Formula & Symmetry & Case & Theory & Lowest zone-center optical phonon frequency (negative if imaginary) [1/cm] \\
\hline
ZnSe & R3m & -1% (0001) biaxial strain & Stillinger-Weber (force field) & 53.07 \\
Ba$_{4}$N$_{2}$ClI & R$\bar{3}$m & - & DFT-PBEsol & 27.07 \\